Calculated properties

crystal  case  functional  breaking Hf–C bond length [Å]  Mayer bond order for the Hf-C bond being cleaved  H-O distance (shorter breaking bond) [Å]  H-O Mayer bond order (shorter breaking bond)  H-O distance (longer breaking bond) [Å]  H-O Mayer bond order (longer breaking bond)
transition state of the gas-phase reaction Hf(CH3O)(MeCp)2(CH3) + HOSiH2OSiH2OH → Hf(OSiH2OSiH2OH)(CH3O)(MeCp)2 + CH4  singlet path; path: direct proton transfer from the second OH; second reactant: a molecular model of a pair of neighbouring silanols; surface modeled: silica  ωB97X-D3(BJ)  2.54  0.74  1.00  0.84  1.07  0.58